First-principles data

Fe3Co8Pd2 [C2/m] by SCAN+rVV10 (remark: doubtful: it includes the strain energy of another functional's geometry) -> formation energy -0.05 eV per atom
CrHf2Si2 [P4/mbm, no. 127] by SevenNet-0 (machine-learned potential) -> formation energy -0.68 eV per atom
W3V [Fm-3m, no. 225] by DFT-LDA -> formation energy -0.09 eV per atom
VCsCl6 [F-43m, no. 216] by hybrid DFT (HSE06) -> formation energy -1.36 eV per atom
MoTa2N3 [P-62m, no. 189] by PET-OMAD-S (machine-learned potential) -> formation energy -1.13 eV per atom
Ag2SnSe3 [Fdd2] by DFT (PBEsol) -> formation energy -0.19 eV per atom
SnGa2AuSr [Imm2, no. 44] by DFT (PBEsol) -> formation energy -0.54 eV per atom
Al3FeMn2 [P4/mmm, no. 123] by SevenNet-0 (machine-learned potential) -> formation energy -0.32 eV per atom
Ta3Te4 [P63/m] by MACE-MPA-0 (machine-learned potential) -> formation energy -0.29 eV per atom
InPd6Y2 [P-3m1, no. 164] by DFT (PBEsol) -> formation energy -0.71 eV per atom
SnCd2Cs2Te4 [C2/m, no. 12] by DFT (PBEsol) -> formation energy -0.65 eV per atom
Y6AuSe5 [C2/m] by DFT (r2SCAN) (remark: doubtful: it includes the strain energy of another functional's geometry) -> formation energy -1.88 eV per atom
Rb2TeO2F4 [C2/m, no. 12] by r²SCAN+D4 -> formation energy -2.27 eV per atom
GaY5Se4 [I4/m, no. 87] by DFT (r2SCAN) (remark: doubtful: it includes the strain energy of another functional's geometry) -> formation energy -1.84 eV per atom
YNa2KCl6 [R3, no. 146] by DFT (r2SCAN) -> formation energy -2.35 eV per atom
ZnAgScY [F-43m, no. 216] by DFT (r2SCAN) -> formation energy -0.34 eV per atom